Computed values

Crystal & Case & Theory & Remark & Result \\
\hline
AsGaIn≡As• centre near the interface of Al$_{2}$O$_{3}$ on As-terminated In$_{0.5}$Ga$_{0.5}$As(001) & 1.3 Å into the In0.5Ga0.5As from interface 1, the upper As-terminated (001) face of In0.5Ga0.5As against Al2O3, total charge +1, reaction: As-H + H in a bond of the channel → bare As + H2 & HISS + transition-state theory with a kT/h prefactor & one path at one site in one model; the bonds that change differ from those named; the reactants have a lower arrangement; a lower spin state wasn't relaxed; not checked against measurements & log10 of the zero-point-corrected forward rate per second (at 125 °C) -12.7; log10 of the zero-point-corrected forward rate per second (at 400 °C) -2.0 \\
O vacancy near the interface between amorphous Al$_{2}$O$_{3}$ and bixbyite In$_{2}$O$_{3}$(001), Al$_{2}$O$_{3}$ on top & 5.2 Å into the amorphous Al2O3 from interface 1, total charge +2, reaction: H in the O vacancy + H on a nearby anion → the vacancy + H2 & r2SCAN + transition-state theory with a kT/h prefactor & one path at one site in one model; not checked against measurements & log10 of the zero-point-corrected forward rate per second (at 125 °C) 6.6; log10 of the zero-point-corrected forward rate per second (at 400 °C) 9.4; log10 of the zero-point-corrected reverse rate per second (at 125 °C) 9.6; log10 of the zero-point-corrected reverse rate per second (at 400 °C) 11.2 \\
a-HfO$_{2}$/a-Al$_{2}$O$_{3}$ interface with a nearby oxygen vacancy & 5.0 Å into the amorphous Al2O3 from interface 1, total charge 0, reaction: the O vacancy + H2 → 2 H on its cations & r2SCAN + transition-state theory with a kT/h prefactor & one path at one site in one model; may include a change elsewhere in the stack; not checked against measurements & log10 of the zero-point-corrected forward rate per second (at 125 °C) 7.3; log10 of the zero-point-corrected forward rate per second (at 400 °C) 9.8; log10 of the zero-point-corrected reverse rate per second (at 125 °C) -31.5; log10 of the zero-point-corrected reverse rate per second (at 400 °C) -13.2 \\
undercoordinated O with one Hf neighbor near the interface of amorphous HfO$_{2}$ on monolayer WSe$_{2}$ & 1.2 Å into the amorphous HfO2 from interface 1, total charge 0, reaction: O-H + H′2 → O-H′ + HH′ & RPBE + transition-state theory with a kT/h prefactor & one path at one site in one model; more than one step, with one saddle converged; not checked against measurements & log10 of the zero-point-corrected forward rate per second (at 125 °C) 0.3; log10 of the zero-point-corrected forward rate per second (at 400 °C) 5.7; log10 of the zero-point-corrected reverse rate per second (at 125 °C) 0.3; log10 of the zero-point-corrected reverse rate per second (at 400 °C) 5.7 \\
V_O defect in the interface region of a-SiO$_{2}$ on a-InGaZnO$_{4}$, interface model 2 & 1.8 Å into the amorphous SiO2 from interface 1, total charge 0, reaction: Si-Si + HF → Si-F + H-Si & HSE06 + transition-state theory with a kT/h prefactor & one path at one site in one model; may include a change elsewhere in the stack; the reactants have a lower arrangement; not checked against measurements & log10 of the zero-point-corrected forward rate per second (at 125 °C) 0.7; log10 of the zero-point-corrected forward rate per second (at 400 °C) 5.9 \\
a Si dangling bond (backed by three C) near the interface of SiO2 on the polar faces of 4H-SiC (model 2) & 0.7 Å into the 4H-SiC from interface 1, the Si face, (0001), of 4H-SiC against SiO2, total charge 0, reaction: Si• + H2 → Si-H + H & RPBE + transition-state theory with a kT/h prefactor & one path at one site in one model; no saddle lies above both ends; the same calculation in HSE06 missed its lab check & log10 of the zero-point-corrected forward rate per second (at 125 °C) 5.9; log10 of the zero-point-corrected forward rate per second (at 400 °C) 9.0 \\
near-interface Ge dangling bond with two Si and one Ge back-bonds at SiO$_{2}$ on strain-relaxed Si$_{0.75}$Ge$_{0.25}$(001) & 1.4 Å into the Si0.75Ge0.25 from interface 1, total charge 0, reaction: Ge• + H2 → Ge-H + H & RPBE + transition-state theory with a kT/h prefactor & one path at one site in one model; the released atom ends up bonded, not free; the reactants have a lower arrangement; the same calculation in HSE06 missed its lab check & log10 of the zero-point-corrected forward rate per second (at 125 °C) -2.6; log10 of the zero-point-corrected forward rate per second (at 400 °C) 4.0 \\
DB_Si (Ge2Si back-bond configuration) near the Si$_{0.75}$Ge$_{0.25}$(001)/SiO$_{2}$/HfO$_{2}$ interface (Si$_{0.75}$Ge$_{0.25}$ at the in-plane lattice constant of Si) & 0.6 Å into the Si0.75Ge0.25 from interface 4, the lower (001) face of Si0.75Ge0.25 against SiO2, total charge 0, reaction: Si• + H2O → Si-OH + H & HISS + transition-state theory with a kT/h prefactor & one path at one site in one model; the released atom ends up bonded, not free; may include a change elsewhere in the stack; not checked against measurements & log10 of the zero-point-corrected forward rate per second (at 125 °C) -1.1; log10 of the zero-point-corrected forward rate per second (at 400 °C) 4.8; log10 of the zero-point-corrected reverse rate per second (at 125 °C) -4.3; log10 of the zero-point-corrected reverse rate per second (at 400 °C) 2.9 \\
Si(001)/SiO$_{2}$ system & Si dangling bond (backed by three Si, a model of the Pb1 centre) near the interface, 0.6 Å into the Si from interface 2, total charge 0, reaction: Si-H → bare Si + H in a nearby bond & RPBE + transition-state theory with a kT/h prefactor & one path at one site in one model; the same calculation in HSE06 missed its lab check & log10 of the zero-point-corrected forward rate per second (at 125 °C) -16.9; log10 of the zero-point-corrected forward rate per second (at 400 °C) -4.5; log10 of the zero-point-corrected reverse rate per second (at 125 °C) 6.2; log10 of the zero-point-corrected reverse rate per second (at 400 °C) 9.2 \\
near-interface Ge dangling bond backed by three Ge, GeO$_{2}$ on Ge(001) & 0.9 Å into the Ge from interface 1, total charge 0, reaction: Ge• + HF → Ge-F + H & LC-ωPBE + transition-state theory with a kT/h prefactor & one path at one site in one model; a route with other bond changes is lower; more than one step, with one saddle converged; not checked against measurements & log10 of the zero-point-corrected forward rate per second (at 125 °C) -4.5; log10 of the zero-point-corrected forward rate per second (at 400 °C) 2.8 \\
vacant O site near the interface of SiO$_{2}$ on the (001) surface of Si$_{0.5}$Ge$_{0.5}$ strained to Si & 0.9 Å into the Si0.5Ge0.5 from interface 1, total charge 0, reaction: Si-Si + H2 → Si-H + H-Si & r2SCAN+rVV10 + transition-state theory with a kT/h prefactor & one path at one site in one model; the reactants have a lower arrangement; not checked against measurements & log10 of the zero-point-corrected forward rate per second (at 125 °C) -4.6; log10 of the zero-point-corrected forward rate per second (at 400 °C) 2.8 \\
dangling orbital on nitrogen back-bonded to one Al and two Ga atoms close to where Al$_{2}$O$_{3}$ meets the Al$_{0.25}$Ga$_{0.75}$N(0001) surface & 1.1 Å into the Al0.25Ga0.75N from interface 2, the N face, (000-1), of Al0.25Ga0.75N against Al2O3, total charge +1, reaction: among the atoms of N-H + H on an anion, a step that breaks N-H and O-H and forms N-H and O-H & r2SCAN + transition-state theory with a kT/h prefactor & one path at one site in one model; a more direct path may be much lower; more than one step, with one saddle converged; not checked against measurements & log10 of the zero-point-corrected forward rate per second (at 125 °C) 5.9; log10 of the zero-point-corrected forward rate per second (at 400 °C) 9.0; log10 of the zero-point-corrected reverse rate per second (at 125 °C) 5.9; log10 of the zero-point-corrected reverse rate per second (at 400 °C) 9.0 \\
•Si≡N3 defect near the interface of Si$_{3}$N$_{4}$ on polar-face Al$_{0.25}$Ga$_{0.75}$N & 1.0 Å into the amorphous Si3N4 from interface 2, the N face, (000-1), of Al0.25Ga0.75N against Si3N4, total charge 0, reaction: Si• + H2O → Si-OH + H & r2SCAN+rVV10 + transition-state theory with a kT/h prefactor & one path at one site in one model; the released atom ends up bonded, not free; not checked against measurements & log10 of the zero-point-corrected forward rate per second (at 125 °C) 1.0; log10 of the zero-point-corrected forward rate per second (at 400 °C) 6.1; log10 of the zero-point-corrected reverse rate per second (at 125 °C) 4.1; log10 of the zero-point-corrected reverse rate per second (at 400 °C) 7.9 \\
a-HfO$_{2}$/a-InGaZn$_{4}$O$_{7}$ interface with a nearby oxygen vacancy & 0.6 Å into the amorphous InGaZn4O7 from interface 1, total charge +2, reaction: H in the O vacancy + H on a nearby anion → the vacancy + H2 & r2SCAN + transition-state theory with a kT/h prefactor & one path at one site in one model; may include a change elsewhere in the stack; not checked against measurements & log10 of the zero-point-corrected forward rate per second (at 125 °C) 4.3; log10 of the zero-point-corrected forward rate per second (at 400 °C) 8.0 \\
regular O atom near the interface of HfO2/SiO2 on Si(001) & 1.0 Å into the amorphous SiO2 from interface 1, the upper (001) face of Si against SiO2, total charge +1, reaction: H in a bond of the channel → H on the interface's O & HSE06 + transition-state theory with a kT/h prefactor & one path at one site in one model; the reactants have a lower arrangement; not checked against measurements & log10 of the zero-point-corrected forward rate per second (at 125 °C) -1.9; log10 of the zero-point-corrected forward rate per second (at 400 °C) 4.4 \\
regular indium-oxygen bond near the interface of amorphous HfO$_{2}$ on amorphous In$_{3}$GaZn$_{2}$O$_{8}$ & 2.3 Å into the amorphous In3GaZn2O8 from interface 1, total charge 0, reaction: In-O + H2 → In-H + H-O & r2SCAN + transition-state theory with a kT/h prefactor & one path at one site in one model; the bonds that change differ from those named; not checked against measurements & log10 of the zero-point-corrected forward rate per second (at 125 °C) -0.4; log10 of the zero-point-corrected forward rate per second (at 400 °C) 5.3; log10 of the zero-point-corrected reverse rate per second (at 125 °C) 9.4; log10 of the zero-point-corrected reverse rate per second (at 400 °C) 11.1 \\
an O vacancy near the interface of amorphous Al2O3 on ZnO(11-20) & 5.5 Å into the ZnO from interface 1, total charge +1, reaction: H in the O vacancy → the vacancy + H on a nearby anion & HSE06 + transition-state theory with a kT/h prefactor & one path at one site in one model; not checked against measurements & log10 of the zero-point-corrected forward rate per second (at 125 °C) -12.1; log10 of the zero-point-corrected forward rate per second (at 400 °C) -1.7 \\
host O atom near the interface of a-Al$_{2}$O$_{3}$ on a-In$_{3}$GaZn$_{2}$O$_{8}$ & 2.1 Å into the amorphous Al2O3 from interface 2, total charge +1, reaction: O-H → H on another O, sought towards the channel's middle & HSE06 + transition-state theory with a kT/h prefactor & one path at one site in one model; an end point may not be fully relaxed; not checked against measurements & log10 of the zero-point-corrected forward rate per second (at 125 °C) 4.0; log10 of the zero-point-corrected forward rate per second (at 400 °C) 7.9 \\
•Si≡N3 defect near the interface of Si$_{3}$N$_{4}$ on polar-face GaN & 1.0 Å into the amorphous Si3N4 from interface 2, the N face, (000-1), of GaN against Si3N4, total charge 0, reaction: Si-H → bare Si + H on a nearby anion & HSE06 + transition-state theory with a kT/h prefactor & one path at one site in one model; the bonds that change differ from those named; not checked against measurements & log10 of the zero-point-corrected forward rate per second (at 125 °C) -10.4; log10 of the zero-point-corrected forward rate per second (at 400 °C) -0.7; log10 of the zero-point-corrected reverse rate per second (at 125 °C) 6.2; log10 of the zero-point-corrected reverse rate per second (at 400 °C) 9.2 \\
regular indium-oxygen bond near the interface of amorphous Al$_{2}$O$_{3}$ on amorphous InGaZnO$_{4}$ & 2.0 Å into the amorphous InGaZnO4 from interface 1, total charge 0, reaction: among the atoms of In-O + HF, a step that breaks In-O, In-O, In-O, In-O, Zn-O, O-Al and O-H and forms In-O, In-O, In-F, In-O, O-Al, O-Al and O-H & HISS + transition-state theory with a kT/h prefactor & one path at one site in one model; a more direct path may be much lower; may include a change elsewhere in the stack; not checked against measurements & log10 of the zero-point-corrected forward rate per second (at 125 °C) 2.2; log10 of the zero-point-corrected forward rate per second (at 400 °C) 6.8; log10 of the zero-point-corrected reverse rate per second (at 125 °C) -7.2; log10 of the zero-point-corrected reverse rate per second (at 400 °C) 1.3 \\
Si(001)/Si$_{2}$N$_{2}$O system & Si dangling bond (backed by three Si, a centre of the Pb family) near the interface, 0.8 Å into the Si from interface 1, total charge 0, reaction: Si-H + H2O → Si-OH + H2 & HISS + transition-state theory with a kT/h prefactor & one path at one site in one model; the bonds that change differ from those named; not checked against measurements & log10 of the zero-point-corrected forward rate per second (at 125 °C) -15.1; log10 of the zero-point-corrected forward rate per second (at 400 °C) -3.4; log10 of the zero-point-corrected reverse rate per second (at 125 °C) -18.5; log10 of the zero-point-corrected reverse rate per second (at 400 °C) -5.4 \\
a regular As-As bond near the interface of Al2O3 on As-terminated GaAs(001) & 1.0 Å into the GaAs from interface 1, the upper As-terminated (001) face of GaAs against Al2O3, total charge 0, reaction: As-As + H2 → As-H + H-As & RPBE + transition-state theory with a kT/h prefactor & one path at one site in one model; not checked against measurements & log10 of the zero-point-corrected forward rate per second (at 125 °C) -3.3; log10 of the zero-point-corrected forward rate per second (at 400 °C) 3.6; log10 of the zero-point-corrected reverse rate per second (at 125 °C) 3.3; log10 of the zero-point-corrected reverse rate per second (at 400 °C) 7.5 \\
a-Al$_{2}$O$_{3}$/a-InGaZn$_{4}$O$_{7}$ interface with a nearby oxygen vacancy & 0.2 Å into the amorphous InGaZn4O7 from interface 2, total charge 0, reaction: the O vacancy + H2 → 2 H on its cations & HISS + transition-state theory with a kT/h prefactor & one path at one site in one model; an end point may not be fully relaxed; not checked against measurements & log10 of the zero-point-corrected forward rate per second (at 125 °C) 3.5; log10 of the zero-point-corrected forward rate per second (at 400 °C) 7.6 \\
trivalent Si center back-bonded to two Si atoms and one O atom near the Si(001)/HfO$_{2}$ interface & 0.6 Å into the Si from interface 2, the lower (001) face of Si against HfO2, total charge 0, reaction: Si-H + H′2 → Si-H′ + HH′ & r2SCAN+rVV10 + transition-state theory with a kT/h prefactor & one path at one site in one model; the reactants have a lower arrangement; the same calculation in HSE06 missed its lab check & log10 of the zero-point-corrected forward rate per second (at 125 °C) -7.4; log10 of the zero-point-corrected forward rate per second (at 400 °C) 1.1 \\
Ga dangling bond with two Sb and one O back-bond near the Al$_{2}$O$_{3}$/Ga-terminated GaSb(001) interface & 0.2 Å into the GaSb from interface 1, the upper cation-terminated (001) face of GaSb against Al2O3, total charge 0, reaction: Ga• + H2 → Ga-H + H & r2SCAN + transition-state theory with a kT/h prefactor & one path at one site in one model; the released atom ends up bonded, not free; not checked against measurements & log10 of the zero-point-corrected forward rate per second (at 125 °C) -1.7; log10 of the zero-point-corrected forward rate per second (at 400 °C) 4.5 \\
a C dangling bond (backed by three Si) near the interface of Al2O3 on 4H-SiC(0001) & 1.0 Å into the 4H-SiC from interface 2, the C face, (000-1), of 4H-SiC against Al2O3, total charge +1, reaction: among the atoms of C-H + H on an anion, a step that breaks C-H, O-Al and O-H and forms C-H, O-H and Al-O & HISS + transition-state theory with a kT/h prefactor & one path at one site in one model; a more direct path may be much lower; not checked against measurements & log10 of the zero-point-corrected forward rate per second (at 125 °C) -9.9; log10 of the zero-point-corrected forward rate per second (at 400 °C) -0.4; log10 of the zero-point-corrected reverse rate per second (at 125 °C) -3.3; log10 of the zero-point-corrected reverse rate per second (at 400 °C) 3.6 \\
a regular O atom near the interface of amorphous Al2O3 on amorphous InGa3Zn2O8 & 5.1 Å into the amorphous Al2O3 from interface 2, total charge +1, reaction: O-H → H on another O, sought towards the channel's middle & HISS + transition-state theory with a kT/h prefactor & one path at one site in one model; not checked against measurements & log10 of the zero-point-corrected forward rate per second (at 125 °C) 7.7; log10 of the zero-point-corrected forward rate per second (at 400 °C) 10.0; log10 of the zero-point-corrected reverse rate per second (at 125 °C) -10.2; log10 of the zero-point-corrected reverse rate per second (at 400 °C) -0.5 \\
near-interface Si dangling bond backed by three Si, Al$_{2}$O$_{3}$ on Si(001) & 0.9 Å into the Si from interface 1, the upper (001) face of Si against Al2O3, total charge 0, reaction: Si-H + H′2 → Si-H′ + HH′ & r2SCAN+rVV10 + transition-state theory with a kT/h prefactor & one path at one site in one model; more than one step, with one saddle converged; the same calculation in HSE06 missed its lab check & log10 of the zero-point-corrected forward rate per second (at 125 °C) -6.7; log10 of the zero-point-corrected forward rate per second (at 400 °C) 1.5; log10 of the zero-point-corrected reverse rate per second (at 125 °C) -6.7; log10 of the zero-point-corrected reverse rate per second (at 400 °C) 1.5 \\
O vacancy near the interface of amorphous Al$_{2}$O$_{3}$ on single-layer WSe$_{2}$ & 1.7 Å into the amorphous Al2O3 from interface 1, total charge +1, reaction: H in the O vacancy → the vacancy + H on a nearby anion & HISS + transition-state theory with a kT/h prefactor & one path at one site in one model; may include a change elsewhere in the stack; not checked against measurements & log10 of the zero-point-corrected forward rate per second (at 125 °C) -6.2; log10 of the zero-point-corrected forward rate per second (at 400 °C) 1.8; log10 of the zero-point-corrected reverse rate per second (at 125 °C) -1.2; log10 of the zero-point-corrected reverse rate per second (at 400 °C) 4.8 \\
an O vacancy near the interface of amorphous HfO2 on amorphous InGaZnO4 & 5.6 Å into the amorphous HfO2 from interface 2, total charge +1, reaction: H in the O vacancy → the vacancy + H on a nearby anion & r2SCAN + transition-state theory with a kT/h prefactor & one path at one site in one model; may include a change elsewhere in the stack; not checked against measurements & log10 of the zero-point-corrected forward rate per second (at 125 °C) -15.8; log10 of the zero-point-corrected forward rate per second (at 400 °C) -3.9 \\